amorphous InGaZnO4 generated with a cooling rate of 270 K/ps, O atom (bonded to 2 In and 1 Ga at 1.84 to 2.26 Å), no defects, quench #8; r2SCAN with semicore states (remark: such values missed their lab check; a learned potential made the glass); quadrupole coupling C_Q of ¹⁷O 4.13 MHz